Simulation summary

formula & space group & method & cell volume per atom [Å^3/atom] \\
\hline
cubic TiFeIrAl & F$\bar{4}$3m & r²SCAN & 13.1 \\
monoclinic Pb$_{3}$MoO$_{6}$ & C2/c & HSE & 18.4 \\